Calculated properties

| Formula | Case | Functional | Remark | Isotropic Mo-95 hyperfine coupling constant of the atom with the largest spin density, charge state 0 [MHz] |
|---|---|---|---|---|
| Mo_Si near the amorphous SiO2/MoS2 monolayer heterointerface | distance to interface 2 = 4.2 Å, in a-SiO2, O coordination number 4 | HSE06+D3(BJ) | one site in one model; this method missed its lab check | 87.0 |